DFT results

r²SCAN+U run on CuMo2O7 (P2/c) finished: lowest optic-mode frequency ω_opt,min = 31 cm⁻¹
r²SCAN+rVV10 run on LiBiTe₂ (I4₁/amd) finished: lowest optic-mode frequency ω_opt,min = -51 cm⁻¹, highest Γ-point phonon frequency including LO–TO splitting = 215 cm⁻¹